Simulation summary

Calculations on the (010) surface of Pt3In2Sb (Cmcm) (7.1 Å film) with r2SCAN meta-GGA yield a DOS near EF (about ±0.2 eV) of 0.311 states/eV per atom.
Calculations on a neutral scandium vacancy defect (Vac_{Sc}) (next to 8 Mg and 6 Sc) in CaMg₅Sc₄ (P4/mmm) (40-atom cell, from the pure elements) with r2SCAN meta-GGA yield a defect formation energy of 1.69 eV.
With HSE12s, we obtain for a (110) film of LaYAgCu (about 8 Å thick, with Zn for the outermost Ag) a DOS near EF (about ±0.2 eV) of 0.816 states/eV per atom.
Calculations on Pb2Sn2TeSe3 (Cm) with GW (G₀W₀@r²SCAN) yield a theoretical bandgap energy of 0.79 eV.
With HSE06 hybrid DFT, we obtain for the (001) facet of Mg₆Pt₅Ag (P2/m) (13.7 Å film) a theoretical bandgap energy of 0.00 eV.
With rev-vdW-DF2, we obtain for Ba₂Sr₇ (P-31m) a theoretical energy gap between occupied and unoccupied states of 0.000 eV.
Calculations on Nb3Ir (Pm-3n) with r2SCAN meta-GGA yield a cell parameter a of 5.150 angstrom. Experimentally, it has a = 5.135 Å (A15).
Calculations on a neutral carbon vacancy defect (Vac_{C}) in FeNi₂InC (P4/mmm) (30-atom cell) with r2SCAN meta-GGA (remark: not the ground state) yield a DOS near EF (about ±0.4 eV) of 0.595 states/eV per atom, a DOS spin polarization near EF of -17.15 %, a total magnetic moment per cell of 12.19 Bohr magnetons and a maximum site-projected spin moment of 2.494 Bohr magnetons.